First-principles data

La2PdS3 [C2/c], holes by HSE06 + spin-orbit coupling -> Seebeck coefficient at 900 K and a carrier concentration of 1e+18 cm⁻³ 685 μV K⁻¹, Seebeck coefficient at 900 K and a carrier concentration of 1e+19 cm⁻³ 487 μV K⁻¹, Seebeck coefficient at 900 K and a carrier concentration of 1e+20 cm⁻³ 289 μV K⁻¹, Seebeck coefficient at 900 K and a carrier concentration of 1e+21 cm⁻³ 98 μV K⁻¹